Computed values

At the DFT-PBE level, a C_N center (3-fold site) in InAl₂N₃ (Cmc2₁) (5.56% C doping) shows a total spin moment per cell of 1 Bohr magnetons and a maximum atom-resolved spin moment of 0.328 Bohr magnetons.

At the DFT (r2SCAN) level, a neutral V_Mg center in MgCu₂O₄ (C2/c) (28 atoms per supercell) shows a total spin moment per cell of 2 Bohr magnetons and a maximum atom-resolved spin moment of 0.288 Bohr magnetons.

According to rVV10, Nb substituting for Sn in SnZrS2Se2 (P3m1) (1 in 4) (remark: doubtful: the moment doesn't fit the electron count, so bands are partly filled on this k-mesh) has a total spin moment per cell of 0.556 Bohr magnetons and a maximum atom-resolved spin moment of 0.139 Bohr magnetons.

At the DFT-PBEsol level, a Cl_O center (next to 2 Ge and 1 Si) in ordered Sn₀.₂₅Ge₀.₅Si₀.₂₅O₂ (C2/m) (12.5% Cl doping) (remark: doubtful) shows a total spin moment per cell of 0.092 Bohr magnetons and a maximum atom-resolved spin moment of 0.035 Bohr magnetons.

At the DFT-PBE level, a Ge_Al center in a sheet of AlN (aluminum nitride) (substituted fraction x = 1/16) (remark: doubtful: the k-mesh, or the interpolation on it, may be too coarse) shows a total spin moment per cell of 0.448 Bohr magnetons and a maximum atom-resolved spin moment of 0.015 Bohr magnetons.

At the mBJ level, As substituting for Si in TiPtSi (Pnma) (25% As) (remark: doubtful: the moment doesn't fit the electron count, so bands are partly filled on this k-mesh) shows a total spin moment per cell of 0.533 Bohr magnetons and a maximum atom-resolved spin moment of 0.115 Bohr magnetons.

According to rev-vdW-DF2, a neutral V_Ge center in GeSb₂SeTe₃ (R3m) (28 atoms per supercell) has a total spin moment per cell of 0.012 Bohr magnetons and a maximum atom-resolved spin moment of 0.001 Bohr magnetons.

At the PBE+D3 level, a neutral V_P center in Mg₂PCl (P3m1) (36 atoms per supercell) (remark: doubtful: a missing or small moment may come from starting with too little spin, or none) shows a total spin moment per cell of 0.000 Bohr magnetons and a maximum atom-resolved spin moment of 0.000 Bohr magnetons.

According to HSE06@PBE, a neutral V_In center in ordered In₀.₅Ga₀.₅N (P4̄m2) (32 atoms per supercell) has a total spin moment per cell of 3 Bohr magnetons and a maximum atom-resolved spin moment of 0.230 Bohr magnetons.

At the PBE+D3(BJ) level, Sc substituting for W in WMoS4 (P-6m2) (1 in 4) (remark: doubtful: the moment doesn't fit the electron count, so bands are partly filled on this k-mesh) shows a total spin moment per cell of 1.302 Bohr magnetons and a maximum atom-resolved spin moment of 0.209 Bohr magnetons.

At the DFT-PBE level, a Se_As center in K₂GeAs₂ (C2/c) (substituted fraction x = 1/12) shows a total spin moment per cell of 0.981 Bohr magnetons and a maximum atom-resolved spin moment of 0.074 Bohr magnetons.

According to PBE+D3(BJ), a neutral S_In center (site 1 of 2) in InS (indium monosulfide) (P6̄m2) (32 atoms per supercell) (remark: doubtful: the moment doesn't fit the electron count, so bands are partly filled on this k-mesh) has a total spin moment per cell of 0.616 Bohr magnetons and a maximum atom-resolved spin moment of 0.197 Bohr magnetons.

At the PBE0 level, a Bi_S center (site 1 of 3) in ordered WSe₁.₂₅S₀.₇₅ (Cm) (substituted fraction x = 1/6) (remark: doubtful) shows a total spin moment per cell of 0.000 Bohr magnetons and a maximum atom-resolved spin moment of 0.000 Bohr magnetons.

According to PBEsol+U, a neutral Hᵢ center in CuCrS₂ (copper chromium disulfide) (R3m) (28 atoms per supercell) has a total spin moment per cell of 21.99 Bohr magnetons and a maximum atom-resolved spin moment of 2.915 Bohr magnetons.

According to PBE+D3(BJ), an Ag_Zn center in ZnSnO₃ (zinc metastannate) (R32) (25% Ag doping) has a total spin moment per cell of 1.031 Bohr magnetons and a maximum atom-resolved spin moment of 0.393 Bohr magnetons.

According to vdW-DF-cx, a neutral Gaᵢ center in ordered In₀.₂Ga₀.₆Al₀.₂As (Cm) (30 atoms per supercell) (remark: doubtful) has a total spin moment per cell of 0.166 Bohr magnetons and a maximum atom-resolved spin moment of 0.014 Bohr magnetons.

At the DFT-PBEsol level, a neutral V_Al center in Ba₂AlTaO₆ (barium aluminum tantalate) (Fm3̄m) (40 atoms per supercell) (remark: doubtful: the moment doesn't fit the electron count, so bands are partly filled on this k-mesh) shows a total spin moment per cell of 2.635 Bohr magnetons and a maximum atom-resolved spin moment of 0.297 Bohr magnetons.

According to DFT (r2SCAN), Sn substituting for Bi (site 1 of 2) in Bi2GaAlO6 (R3) (1 in 8) has a total spin moment per cell of 1 Bohr magnetons and a maximum atom-resolved spin moment of 0.155 Bohr magnetons.

At the PBEsol+D3 level, a Sb_Sn center in CdSnF₆ (R3̄) (substituted fraction x = 1/4) shows a total spin moment per cell of 0.926 Bohr magnetons and a maximum atom-resolved spin moment of 0.266 Bohr magnetons.

According to DFT-PBE, a neutral Al-on-As antisite (site 1 of 2) in InAl4P3As2 (Cm) (30-atom cell) (remark: doubtful: the moment doesn't fit the electron count, so bands are partly filled on this k-mesh) has a total spin moment per cell of 0.666 Bohr magnetons and a maximum atom-resolved spin moment of 0.055 Bohr magnetons.

At the DFT (LDA) level, a neutral V_P center (next to 4 Al) in In₃Al₃P₂Sb₄ (P3m1) (36 atoms per supercell) (remark: doubtful) shows a total spin moment per cell of 0.005 Bohr magnetons and a maximum atom-resolved spin moment of 0.001 Bohr magnetons.

At the DFT (LDA) level, a N_O center in rutile-type silica (25% N doping) (remark: doubtful: the moment doesn't fit the electron count, so bands are partly filled on this k-mesh) shows a total spin moment per cell of 0.855 Bohr magnetons and a maximum atom-resolved spin moment of 0.665 Bohr magnetons.

According to DFT-PBEsol, a neutral V_Ba center in tetragonal barium titanate (40 atoms per supercell) (remark: doubtful: the moment doesn't fit the electron count, so bands are partly filled on this k-mesh) has a total spin moment per cell of 1.748 Bohr magnetons and a maximum atom-resolved spin moment of 0.086 Bohr magnetons.

At the DFT-PBEsol level, a neutral V_Ge center in ordered Hf₀.₅Ti₀.₅GeO₄ (Immm) (36 atoms per supercell) (remark: doubtful: the moment doesn't fit the electron count, so bands are partly filled on this k-mesh) shows a total spin moment per cell of 3.777 Bohr magnetons and a maximum atom-resolved spin moment of 0.734 Bohr magnetons.